{"formula": "GeNb2Te4", "sg": "P21/c", "case": "N on Te's site, site 4e at 0.37 0.74 0.12, in the growth that favours it most", "xc": "r2SCAN+rVV10 with HSE06 band edges", "defect formation energy at mid-gap [eV]": 2.72}
{"formula": "scheelite-type potassium pertechnetate", "case": "substitutional Cl impurity at the O site", "xc": "r2SCAN with HSE06 band edges", "ZPL energy for hole capture by the 0 charge state [eV]": 2.83, "relaxation energy for hole capture in charge state 0 [eV]": 1.01, "mean phonon energy of the q → q + 1 hole-capture transition with q = 0 [meV]": 53, "Huang–Rhys factor (lower bound) for hole capture in the 0 charge state": 18.8, "classical hole capture barrier (q = 0) [eV]": 0.82, "peak photon energy emitted if hole capture by the 0 charge state is radiative [eV]": 1.82}
{"formula": "rhombohedral K2LiAlF6", "sg": "R-3m", "case": "(0001) surface, ending in half a plane of Li over K, from the bulk band edges", "xc": "DFT (r2SCAN)", "ionization potential [eV]": 7.30}
{"formula": "Eu2CuS2O14Te2(001) surface", "sg": "No. 2", "case": "top layer half a layer of Cu, then O", "xc": "DFT (r2SCAN)", "half the trace of the surface stress tensor (tensile positive) [N/m]": 0.1}
{"formula": "Ga2AlN3", "sg": "Imm2", "case": "N vacancy, site 4d at 0 0.16 0.76", "xc": "DD-RSH-CAM", "(+2/+3) charge transition level above the VBM [eV]": 0.83, "(+2/+3) charge transition level below the CBM [eV]": 3.50, "(+1/+2) charge transition level above the VBM [eV]": 0.94, "(+1/+2) charge transition level below the CBM [eV]": 3.39, "(0/+1) charge transition level above the VBM [eV]": 3.76, "(0/+1) charge transition level below the CBM [eV]": 0.56}
{"formula": "wurtzite GaN", "sg": "P63mc", "case": "F on N's site next to Mg on Ga's site", "xc": "DFT (r2SCAN)", "E_bind (isolated defects minus complex) for (F(N)–Mg(Ga))[+1] from F(N)[+2] + Mg(Ga)[−1] [eV]": 1.46, "E_bind (isolated defects minus complex) for (F(N)–Mg(Ga))[−1] from F(N)[0] + Mg(Ga)[−1] [eV]": 0.74}
{"formula": "In3CuP2S2(114) surface", "sg": "No. 115", "case": "top layer In3CuP2S2, then In3CuP2S2, from the bulk band edges", "xc": "DFT (r2SCAN)", "ionization potential [eV]": 4.89}
{"formula": "Mg2TaN3", "sg": "C2/m", "case": "N vacancy, site 8j at 0.25 0.17 0.27", "xc": "r2SCAN with HSE06 band edges", "remark": "further charges may be stable", "unpaired-spin count for q = +3": 0.00, "unpaired-spin count for q = +2": 1, "unpaired-spin count for q = +1": 0.00}
{"formula": "La2O2(SO4) (lanthanum oxysulfate)", "sg": "No. 15", "case": "H interstitial", "xc": "hybrid DFT (HSE06)", "(−1/+1) charge transition level above the VBM [eV]": 4.48, "(−1/+1) charge transition level below the CBM [eV]": 2.31}
{"formula": "Rb2CdSe2O6", "sg": "No. 166", "case": "substitutional Li impurity at the Cd site", "xc": "r2SCAN with HSE06 band edges", "remark": "further charges may be stable", "FWHM at room temperature of the luminescence from electron capture by a centre of charge 0 [eV]": 0.69}
{"formula": "MgSi(P1−xAsx)2 (x = 0.25)", "sg": "No. 122", "case": "random mixed crystal", "xc": "DFT (r2SCAN)", "mean first-shell distance R for Mg–P pairs [Å]": 2.55, "mean first-shell distance R for Mg–As pairs [Å]": 2.60, "mean first-shell distance R for Si–P pairs [Å]": 2.26, "mean first-shell distance R for Si–As pairs [Å]": 2.34}
{"formula": "GeSi2O6", "sg": "No. 15", "case": "O vacancy defect, site 8f at 0.11 0.12 0.55, in the growth that favours it most", "xc": "r2SCAN with HSE06 band edges", "remark": "further charges may be stable", "defect formation energy at mid-gap [eV]": 1.48}
{"formula": "Dion–Jacobson Ta2NdRbO7(100) surface", "sg": "No. 123", "case": "top layer Ta2O5, then RbNdO2, from the bulk band edges", "xc": "DFT (r2SCAN)", "remark": "4f levels left out", "electron affinity (EA) [eV]": 3.42}
{"formula": "cation-ordered rock-salt lithium orthoniobate", "case": "interstitial O", "xc": "hybrid DFT (HSE06)", "FWHM at room temperature of the luminescence from electron capture by a centre of charge +1 [eV]": 0.95}
{"formula": "RhLaS3(001) surface", "sg": "No. 62", "case": "top layer S, then La", "xc": "DFT (r2SCAN)", "surface energy γ [J m-2]": 0.89}
{"formula": "Ge(SeO3)2", "sg": "P21/c", "case": "(001) surface, ending in O over Se", "xc": "DFT (r2SCAN)", "position of filled surface states above the valence band edge [eV]": 0.94, "half the trace of the surface stress tensor (tensile positive) [N/m]": 0.4}
{"formula": "In2Cu2SeS3", "sg": "No. 5", "case": "substitutional Sn impurity at the In site, in the growth that favours it most", "xc": "r2SCAN with HSE06 band edges", "defect formation energy at mid-gap [eV]": 0.31}
{"formula": "Ba3B6O11F2", "sg": "No. 4", "case": "neutral F vacancy defect, site 2a at 0.37 0.93 0.39, F-rich", "xc": "DFT (r2SCAN)", "formation energy before geometry optimization [eV]": 6.63, "net magnetic moment change Δμ [Bohr magnetons]": 1}
{"formula": "Zn2CdMg2Se5(010) surface", "sg": "No. 44", "case": "top layer ZnSe, then CdSe, from the bulk band edges", "xc": "r2SCAN+rVV10", "ionization potential [eV]": 6.12}
{"formula": "monoclinic tungsten trioxide", "sg": "No. 14", "case": "substitutional Mo impurity at the W site, site 4e at 0.47 0.53 0.72", "xc": "hybrid DFT (HSE06)", "remark": "further charges may be stable", "(0/+2) charge transition level above the VBM [eV]": 0.73, "(0/+2) charge transition level below the CBM [eV]": 2.18}
{"formula": "SiO2", "sg": "Fd-3m", "case": "(100) surface, ending in half a plane of O over Si", "xc": "DFT (r2SCAN)", "position of filled surface states above the valence band edge [eV]": 0.50, "E_CBM − ESS (lowest unoccupied surface state) [eV]": 0.92, "half the trace of the surface stress tensor (tensile positive) [N/m]": -0.2}
{"formula": "Ba4RhAu", "sg": "C2/c", "xc": "r2SCAN+rVV10", "magnetization M [μ_B/atom]": 0.06}
{"formula": "InO (indium monoxide)", "sg": "No. 139", "case": "substitutional Cl impurity at the O site", "xc": "hybrid DFT (HSE06)", "(0/+1) charge transition level above the VBM [eV]": 1.61, "(0/+1) charge transition level below the CBM [eV]": 0.02}
{"formula": "suredaite (SnPbS3)", "case": "(100) surface, top layer Pb, then S, from the bulk band edges", "xc": "hybrid DFT (HSE06)", "ionization potential [eV]": 5.92}